* free-standing (112) slab of tetragonal (P42/nmc) Hf0.5Zr0.5O2 with 8 cation layers, indexed using lattice parameters 3.6, 3.6 and 5.2 Å, alternating planes of hafnium and zirconium, uptake of 3 H2O per 37 Å² cell on each face: r2SCAN+rVV10 (remark: not checked against measurements; it may have no barrier to the lower form; only metastable) surface stress along the 5.06 Å cell edge (tensile positive) -1.38 N/m, diagonal component of the surface stress tensor perpendicular to the 5.06 Å lattice vector (tension taken as positive) 1.09 N/m, absolute shear surface stress along the 5.06 Å lattice vector 0.03 N/m